Simulation summary

| Compound | Symmetry | Functional | Remark | Result |
|---|---|---|---|---|
| ordered TiSi0.5Sn0.5 | P-6m2, No. 187 | PBEsol | - | ρ 5.883 g/cm³; mean distance to the closest neighbouring atom 2.678 Å; lattice parameter along the a axis 3.067 Å; lattice constant c 8.404 Å; ⟨d_NN⟩ (Sn site, 6-fold coordination) 2.895 Å |
| MgZn2Se3 | Imm2, No. 44 | PBE | doubtful: it includes the strain energy of another functional's geometry | E_form -0.9 eV atom⁻¹ |